Calculated properties

formula; symmetry; system; method; remark; result
Ca2RuZn3; R-3m; Eu-for-Ca substitution (Eu_Ca), sublattice concentration 1/8; DFT-HSE06; -; "density of states within about 0.4 eV of the Fermi level 0.416 states/eV per atom; spin polarisation near the Fermi level 2.99 %; net spin moment of the cell 7.293 μB; largest spin moment on one atom 6.986 μB"
In5GaP6; C2; (100)-oriented surface, film 18.5 angstroms in thickness; DFT (LDA); -; electron affinity 4.27 eV
ZrTi3Pd12; P4/mmm; neutral Pd vacancy defect (Vac_Pd) (site 2 of 5), pure-element reservoirs, 32-atom supercell; DFT-HSE06; doubtful: it includes the strain energy of another functional's geometry; formation energy 2.50 eV
rubidium tetracyanoborate (RbBC4N4); I41/a; Ge-for-B substitution (Ge_B), sublattice concentration 1/4; DD-r2SCANH; doubtful: the cell's symmetry or starting geometry may have kept it from a lower structure; "calculated widest gap near the Fermi level 5.856 eV; calculated gap between filled and empty levels 3.403 eV; largest spin moment on one atom 0.089 μB"
MgCd4O5; I4/mmm; -; SevenNet-0 (machine-learned potential); -; "shear modulus (Hill average) 46.84 GPa; Young's modulus (Hill average) 125.9 GPa; elastic constant C11 202.2 GPa; elastic constant C12 97.03 GPa; elastic constant C13 105.5 GPa; elastic constant C33 189.6 GPa"
ScV2Ga4; I4/mmm; neutral Ga vacancy, 28-atom cell, from the pure elements; PET-OMat-S (machine-learned potential); -; formation energy 2.17 eV
Fr3Bi; Fm-3m; (110)-oriented surface, film 9.9 angstroms in thickness; r2SCAN+SOC; -; work function 2.16 eV
Nb4AlC3 MAX phase; -; Co-for-Al substitution (Co_Al), 25% Co substitution; DFT-PBEsol; -; "density of states within about 0.4 eV of the Fermi level 0.367 states/eV per atom; spin polarisation near the Fermi level -3.35 %; net spin moment of the cell 0.380 μB; largest spin moment on one atom 0.409 μB"
TiAl6; C2/m; (100) surface, 14.2 Å film; DFT-PBEsol; -; surface energy 1.03 J/m²
BaAu2Sn2; P4/nmm; (100)-oriented surface, film 9.5 angstroms in thickness; DFT-r2SCAN; -; surface energy 0.65 J/m²
Ca2ZrO4; Pbam; -; DFT-HSE06; -; formation energy -3.31 eV per atom
CaIn2SnO6; R3; neutral In vacancy defect (Vac_In) (site 1 of 2), 30-atom host supercell; PBEsol+SOC; doubtful: the cell, or its vacuum, may be too small for this result; largest spin moment on one atom 0.770 μB